Computed values

NbHfO4 (R-3m, no. 166), same cell size and shape as HfTiO4 by DFT-PBEsol => density of states within about 0.2 eV of the Fermi energy 0.947 states/eV per atom
SnCuAg (P3m1, no. 156) by DFT-PBEsol => density of states within about 0.2 eV of the Fermi energy 0.327 states/eV per atom